DFT results

the (100) AlAuTa₂ surface in I4/mmm (3.9 Å slab) was studied in r²SCAN+SOC (remark: doubtful: it includes the strain energy of another functional's geometry), where its specific surface energy equals 2.25 J/m2. Within r²SCAN+D3(BJ)-ATM, the (010) Li₃O₄Ta surface in C2/m (4.6 Å slab) is found to have a specific surface energy of 2.25 J/m2.